DD-RSH-CAM predicts that a P atom occupying a F lattice site (P<sub>F</sub>) in fluorite CaF<sub>2</sub> has a P off-site displacement, q = +1 of 2.50 Å.